DFT results

Within LDA, tetragonal scandium gallium nitride Sc4GaN5 (I4/mmm) (remark: doubtful: the gap is so narrow that the bands may be crossed or inverted) is found to have a calculated E_g (direct) of 0.083 eV.

Within PBE, 2H-CuInO2 (P63/mmc) (+3.6% biaxial strain in the (0001) plane, other dimensions held) (remark: doubtful: the gap is so narrow that the bands may be crossed or inverted) is found to have a calculated E_g (direct) of 0.343 eV.